Simulation summary

Ca3Sn2O7 (#63) by r2SCAN => net moment 0.00 μB per atom
(HPOCl3)(AsF6) (Pnma) by r2SCAN+rVV10 => net moment 0.00 μB per atom
NaCaCl3 (#148) by r2SCAN => net moment 0.00 μB per atom
Ge3Te4 (R-3m) by r2SCAN+D4 => net moment 0.00 μB per atom
C15 YIr2 (#227) by PBEsol => net moment 0.00 μB per atom
LiCaAs (Pnma) by HSE06 => net moment 0.00 μB per atom
Y2TiWO8 (#5) by r2SCAN => net moment 0.00 μB per atom
K2Ti2O5 (#12) by r2SCAN => net moment 0.00 μB per atom
ilmenite-type NiMnO3 (#148) by r2SCAN+U => net moment 0.20 μB per atom [measured: saturation moment per atom 0.152 μB (0 K)]
zircon-type PrCrO4 by r2SCAN+U (remark: 4f moments left out) => net moment 0.00 μB per atom
ordered CuBSe1.5S0.5 (#5) by r2SCAN => net moment 0.00 μB per atom
NaCl-type SrS by r2SCAN+rVV10 => net moment 0.00 μB per atom
hexagonal Co2Ge (#194) by r2SCAN => net moment 0.00 μB per atom
lizardite-1T (Mg3Si2O5(OH)4) by r2SCAN => net moment 0.00 μB per atom
Y2MnSe4 (#227) by HSE06 => net moment 0.00 μB per atom
SrPdSb (#187) by r2SCAN => net moment 0.00 μB per atom
Rb2B12H12 (#202) by r2SCAN => net moment 0.00 μB per atom
MgAl2SiN4 (Pc) by r2SCAN => net moment 0.00 μB per atom
Gd2Cu(SO4)2(TeO3)2 (#2) by r2SCAN+U (remark: the magnetic order is undecided) => net moment 0.71 μB per atom
Mg5Si2O8F2 (P21/c) by r2SCAN+rVV10 => net moment 0.00 μB per atom
ScI2Cl (#12) by r2SCAN+rVV10 => net moment 0.00 μB per atom
NaSCN (#62) by r2SCAN+rVV10 => net moment 0.00 μB per atom
Rh7In (#225) by r2SCAN => net moment 0.00 μB per atom
Li5Fe5Ti2O12 (#1) by r2SCAN => net moment 0.12 μB per atom